{"compound": "gaseous MoOClBr", "system": "name: bromochlorooxomolybdenum", "method": "ωB97M-V//ωB97X-D3(BJ)", "contribution of molybdenum 4d atomic orbitals to the molecular orbital that loses an electron on vertical ionization [%]": 62, "contribution of bromine 4p atomic orbitals to the molecular orbital that loses an electron on vertical ionization [%]": 21, "contribution of chlorine 3p atomic orbitals to the molecular orbital that loses an electron on vertical ionization [%]": 15, "RMS radius of the vertically ionized orbital [angstrom]": 1.7}
{"compound": "gaseous Mo(NtBu)(NMe2)2", "system": "name: (tert-butylimido)bis(dimethylamido)molybdenum", "method": "ωB97M-V//ωB97X-D3(BJ)", "remark": "a ground state's spin is unsure", "contribution of molybdenum 4d atomic orbitals to the molecular orbital that loses an electron on vertical ionization [%]": 70, "contribution of molybdenum 5s atomic orbitals to the molecular orbital that loses an electron on vertical ionization [%]": 23, "RMS radius of the vertically ionized orbital [angstrom]": 1.5}
{"compound": "gaseous Mo(PF3)", "system": "name: (trifluorophosphine)molybdenum", "method": "ωB97M-V//ωB97X-D3(BJ)", "remark": "a ground state's spin is unsure", "contribution of molybdenum 4d atomic orbitals to the molecular orbital that loses an electron on vertical ionization [%]": 75, "contribution of phosphorus 3p atomic orbitals to the molecular orbital that loses an electron on vertical ionization [%]": 14, "contribution of fluorine 2p atomic orbitals to the molecular orbital that loses an electron on vertical ionization [%]": 6, "RMS radius of the vertically ionized orbital [angstrom]": 1.5}
{"compound": "gaseous MoCl(PMe3)", "system": "name: chloro(trimethylphosphine)molybdenum", "method": "ωB97M-V//ωB97X-D3(BJ)", "contribution of molybdenum 4d atomic orbitals to the molecular orbital that loses an electron on vertical ionization [%]": 52, "contribution of molybdenum 5s atomic orbitals to the molecular orbital that loses an electron on vertical ionization [%]": 40, "RMS radius of the vertically ionized orbital [angstrom]": 1.6}
{"compound": "gaseous MoO2Et", "system": "name: ethyldioxomolybdenum", "method": "ωB97M-V//ωB97X-D3(BJ)", "contribution of molybdenum 4d atomic orbitals to the molecular orbital that loses an electron on vertical ionization [%]": 62, "contribution of oxygen 2p atomic orbitals to the molecular orbital that loses an electron on vertical ionization [%]": 18, "contribution of molybdenum 5s atomic orbitals to the molecular orbital that loses an electron on vertical ionization [%]": 11, "RMS radius of the vertically ionized orbital [angstrom]": 1.5}
{"compound": "gaseous MoO(OH)2", "system": "name: dihydroxooxomolybdenum", "method": "ωB97M-V//ωB97X-D3(BJ)", "remark": "a ground state's spin is unsure", "contribution of molybdenum 4d atomic orbitals to the molecular orbital that loses an electron on vertical ionization [%]": 70, "contribution of oxygen 2p atomic orbitals to the molecular orbital that loses an electron on vertical ionization [%]": 25, "fraction of the orbital vacated by vertical ionization not spanned by the occupied free-atom shells [%]": 4, "RMS radius of the vertically ionized orbital [angstrom]": 1.4}
{"compound": "gaseous MoCl3(OtBu)", "system": "name: (tert-butoxo)trichloromolybdenum", "method": "ωB97M-V//ωB97X-D3(BJ)", "contribution of molybdenum 4d atomic orbitals to the molecular orbital that loses an electron on vertical ionization [%]": 60, "contribution of chlorine 3p atomic orbitals to the molecular orbital that loses an electron on vertical ionization [%]": 30, "contribution of oxygen 2p atomic orbitals to the molecular orbital that loses an electron on vertical ionization [%]": 6, "RMS radius of the vertically ionized orbital [angstrom]": 1.7}
{"compound": "gaseous MoF3Cl2", "system": "name: dichlorotrifluoromolybdenum", "method": "ωB97M-V//ωB97X-D3(BJ)", "contribution of molybdenum 4d atomic orbitals to the molecular orbital that loses an electron on vertical ionization [%]": 57, "contribution of chlorine 3p atomic orbitals to the molecular orbital that loses an electron on vertical ionization [%]": 27, "contribution of fluorine 2p atomic orbitals to the molecular orbital that loses an electron on vertical ionization [%]": 11, "fraction of the orbital vacated by vertical ionization not spanned by the occupied free-atom shells [%]": 4, "RMS radius of the vertically ionized orbital [angstrom]": 1.6}
{"compound": "gaseous MoO2F", "system": "name: fluorodioxomolybdenum", "method": "ωB97M-V//ωB97X-D3(BJ)", "contribution of molybdenum 4d atomic orbitals to the molecular orbital that loses an electron on vertical ionization [%]": 56, "contribution of oxygen 2p atomic orbitals to the molecular orbital that loses an electron on vertical ionization [%]": 19, "contribution of molybdenum 5s atomic orbitals to the molecular orbital that loses an electron on vertical ionization [%]": 17, "fraction of the orbital vacated by vertical ionization not spanned by the occupied free-atom shells [%]": 6, "RMS radius of the vertically ionized orbital [angstrom]": 1.4}
{"compound": "gaseous MoFCl2", "system": "name: dichlorofluoromolybdenum", "method": "ωB97M-V//ωB97X-D3(BJ)", "contribution of molybdenum 4d atomic orbitals to the molecular orbital that loses an electron on vertical ionization [%]": 76, "contribution of fluorine 2p atomic orbitals to the molecular orbital that loses an electron on vertical ionization [%]": 11, "contribution of chlorine 3p atomic orbitals to the molecular orbital that loses an electron on vertical ionization [%]": 10, "RMS radius of the vertically ionized orbital [angstrom]": 1.4}
{"compound": "gaseous MoCl2(NMe2)", "system": "name: dichloro(dimethylamido)molybdenum", "method": "ωB97M-V//ωB97X-D3(BJ)", "contribution of molybdenum 4d atomic orbitals to the molecular orbital that loses an electron on vertical ionization [%]": 71, "contribution of chlorine 3p atomic orbitals to the molecular orbital that loses an electron on vertical ionization [%]": 27, "RMS radius of the vertically ionized orbital [angstrom]": 1.6}
{"compound": "gaseous Mo(NMe2)3", "system": "name: tris(dimethylamido)molybdenum", "method": "ωB97M-V//ωB97X-D3(BJ)", "contribution of molybdenum 4d atomic orbitals to the molecular orbital that loses an electron on vertical ionization [%]": 64, "contribution of molybdenum 5s atomic orbitals to the molecular orbital that loses an electron on vertical ionization [%]": 22, "contribution of nitrogen 2p atomic orbitals to the molecular orbital that loses an electron on vertical ionization [%]": 8, "RMS radius of the vertically ionized orbital [angstrom]": 1.6}
{"compound": "gaseous MoOCl(NEtMe)", "system": "name: chloro(ethylmethylamido)oxomolybdenum", "method": "ωB97M-V//ωB97X-D3(BJ)", "remark": "a ground state's spin is unsure; spin-contaminated", "contribution of molybdenum 4d atomic orbitals to the molecular orbital that loses an electron on vertical ionization [%]": 49, "contribution of nitrogen 2p atomic orbitals to the molecular orbital that loses an electron on vertical ionization [%]": 24, "contribution of chlorine 3p atomic orbitals to the molecular orbital that loses an electron on vertical ionization [%]": 8, "contribution of oxygen 2p atomic orbitals to the molecular orbital that loses an electron on vertical ionization [%]": 7, "contribution of hydrogen 1s atomic orbitals to the molecular orbital that loses an electron on vertical ionization [%]": 6, "RMS radius of the vertically ionized orbital [angstrom]": 1.8}
{"compound": "gaseous MoCl4(NCMe)2", "system": "name: bis(acetonitrile)tetrachloromolybdenum", "method": "ωB97M-V//ωB97X-D3(BJ)", "contribution of molybdenum 4d atomic orbitals to the molecular orbital that loses an electron on vertical ionization [%]": 63, "contribution of chlorine 3p atomic orbitals to the molecular orbital that loses an electron on vertical ionization [%]": 30, "contribution of carbon 2p atomic orbitals to the molecular orbital that loses an electron on vertical ionization [%]": 5, "RMS radius of the vertically ionized orbital [angstrom]": 1.8}
{"compound": "gaseous MoCp(NH2)", "system": "name: amido(cyclopentadienyl)molybdenum", "method": "ωB97M-V//ωB97X-D3(BJ)", "contribution of molybdenum 4d atomic orbitals to the molecular orbital that loses an electron on vertical ionization [%]": 83, "contribution of carbon 2p atomic orbitals to the molecular orbital that loses an electron on vertical ionization [%]": 16, "RMS radius of the vertically ionized orbital [angstrom]": 1.5}
{"compound": "gaseous Mo(EtCp)(CO)2", "system": "name: dicarbonyl(ethylcyclopentadienyl)molybdenum", "method": "ωB97M-V//ωB97X-D3(BJ)", "remark": "spin-contaminated", "contribution of molybdenum 4d atomic orbitals to the molecular orbital that loses an electron on vertical ionization [%]": 71, "contribution of carbon 2p atomic orbitals to the molecular orbital that loses an electron on vertical ionization [%]": 18, "contribution of oxygen 2p atomic orbitals to the molecular orbital that loses an electron on vertical ionization [%]": 7, "RMS radius of the vertically ionized orbital [angstrom]": 1.7}